Compound, Space group, Case, Method, Remark, Result
CdSe, P63mc, "S on Se's site at the I2 stacking fault on (0001), charge 0", r2SCAN (VASP), not checked against measurements; no larger than its uncertainty, "change in the fault energy per 1% of sites (of the Se sites, estimated for a dilute random solution) 0.1 mJ/m²"
(-111)-oriented monoclinic HfO2 after surface hydroxylation (2.3 × 10¹⁴ terminal and 2.3 × 10¹⁴ bridging OH groups/cm²), -, "C atom (in C12H14Hf; bonded to H, 2 C and Hf; one of 8 alike) of the adsorbed product of the step O-H* + O-Hf(MeCp)2(OMe)* → (O)2Hf(MeCp)2* + MeOH (earlier: Hf(MeCp)2Me(OMe) binds at O-H and loses Me as CH4), surface coverage 0.76 nm⁻²", HSE06 ΔSCF on r2SCAN+rVV10 geometries, not checked against measurements; the product may have lower forms, "core-level C 1s binding-energy shift (relative to C bonded to H, 2 C and Hf in gaseous Hf(MeCp)2Me(OMe), a mean over 4 such atoms) -0.07 eV"
Cu2O, Pn-3m, "interstitial S, in the lowest form on its migration path", DD-r2SCAN, a rival form or path lies close; depends on the cell's size; not checked against measurements, relaxation volume in charge state 0 19.6 Å³
amorphous oxide of In and Zn in the atomic ratio 2:1, -, "O atom (bonded to 3 In; 3.64 Å from the defect) at an O vacancy with one H 2.5 Å away (charge -1; as H on metal; the missing O was bonded to 4 In; the metals nearest to the vacant site are In at 1.6 Å, In at 1.9 Å, In at 2.4 Å, In at 2.6 Å and Zn at 3.6 Å)", HSE06 on r2SCAN geometries, "such values missed their lab check; a learned potential made the glass; it may ionize in a larger cell; metals trap two of the electrons, and in HSE06 such forms are almost never as stable as charge +1", ¹⁷O NMR quadrupolar coupling parameter C_Q 5.85 MHz
amorphous oxide of In and Zn in the atomic ratio 1:3, -, "Zn atom (bonded to 4 O; 3.38 Å from the defect) (the higher in coupling of 2 such) at interstitial H (charge -1; as H on metal; nearest metals Zn at 1.7 Å, Zn at 1.8 Å, Zn at 2.4 Å, Zn at 3.0 Å and Zn at 3.3 Å)", HSE06 on r2SCAN geometries, such values missed their lab check; a learned potential made the glass; it may ionize in a larger cell; usually not the lowest form at this charge, ⁶⁷Zn C_Q 38.0 MHz
InGaZnO4 with an amorphous structure, -, "one Ar atom, at one cell's bottleneck, in a ring of 3 Ga, 2 In and 5 O atoms, centred 1.79 Å from the nearest atom of the undisturbed glass, closest contact Ar to O 2.47 Å", transition-state theory on r2SCAN+rVV10, not checked against measurements; a learned potential made the glass; bonds of the glass change; a lower path may be missing; uncertain by an order of magnitude or more; a real film may be far more permeable, log10 P at 25 °C for that cell (dilute-gas permeability P in mol/(m·s·Pa)) -92.8; log10 P at 200 °C for that cell (dilute-gas permeability P in mol/(m·s·Pa)) -63.6; log10 P at 400 °C for that cell (dilute-gas permeability P in mol/(m·s·Pa)) -48.9
θ-Al2O3, "C2/m, #12", "diffusion of the Sc_Al-V_Al complex, path: the lowest for long-range travel along one line, charge -3", DFT (r2SCAN), a rival form or path lies close; not checked against measurements, "activation volume for migration (positive when the barrier increases with pressure) 0.6 Å³; ∂Em/∂ε_biax in the (001) plane, tensile strain positive -29 meV/%; strain derivative of the migration barrier for uniaxial stress along [100] (tensile strain positive) 69 meV/%"
La2O3 with an amorphous structure, -, "reaction La-O + CH3OH → La-OCH3 + H-O of one molecule with one La-O bond, one typical site with d(La–O) = 2.48 Å, CN(attacked La) = 7 O, CN(leaving O) = 4 La, ∠La–O–La = 93°, 98° and 103° to this bond", PBE0-D3(BJ) on r2SCAN+rVV10 geometries, a learned potential made the glass, theoretical band gap at Γ of the host cell before the molecule is added 5.51 eV
zinc-blende ZnS, -, point defect Hf_Zn, hybrid DFT (HSE06), -, "shortest Hf–S separation, defect charge +2 2.38 Å; off-center displacement of Hf (charge state +2) 0.05 Å; shortest Hf–S separation, defect charge +1 2.44 Å; off-center displacement of Hf (charge state +1) 0.03 Å; shortest Hf–S separation, defect charge 0 2.46 Å; off-center displacement of Hf (charge state 0) 0.03 Å"
"bare Si0.5Ge0.5(100), with buckled dimers (p(2×2))", -, "F atom (in F5W; bonded to W; F-W 1.86 Å) of reacted WF6 (split into F5W (on Ge and Si) and F (on Si)), coverage 0.82 per nm²", HSE06 ΔSCF on r2SCAN+rVV10 geometries, "its lab check passed, but had no case like this; one random arrangement of the alloy; other products may be lower; less sure, as electrons probably drifted into a level that the hole pulls down", "F 1s core ionization energy (relative to the vacuum level of the surface with no adsorbate, calibrated using one experimental peak) 689.44 eV"
amorphous oxide of In and Ga in the atomic ratio 3:1, -, "Ga atom (bonded to 6 O; 2.93 Å from the defect) at interstitial H (charge -1; as H on metal; nearest metals In at 1.8 Å, In at 2.3 Å, Ga at 2.4 Å, Ga at 2.6 Å and Ga at 2.9 Å)", DFT (r2SCAN), "not checked against measurements; a learned potential made the glass; it may ionize in a larger cell; usually not the lowest form at this charge; without the cell's charged background, about 0.2 eV higher per unit of positive charge; with the core hole its sign may differ", "ΔEB(Ga 1s, initial state) with respect to the pristine-film Ga average 0.01 eV; initial-state contribution to the Ga 1s binding energy shift, referenced to the same atom with no defect present -0.01 eV"
amorphous oxide of In and Ga in the atomic ratio 1:5, -, "Ga atom (with a share of the trapped electrons; neighbours O at 1.86, 1.90 and 1.98 Å; nearest metal Ga at 2.48 Å; 3.52 Å from the defect) at interstitial H (charge -1; as a hydroxyl; nearest metals Ga at 2.4 Å, Ga at 2.5 Å, In at 2.6 Å, Ga at 3.0 Å and Ga at 3.1 Å)", r2SCAN ΔSCF, "not checked against measurements; a learned potential made the glass; metals trap two of the electrons, and in HSE06 such forms are almost never as stable as charge +1; without the cell's charged background, about 0.2 eV higher per unit of positive charge", "EB(Ga 2p) − ⟨EB(Ga 2p, defect-free film)⟩ -0.44 eV"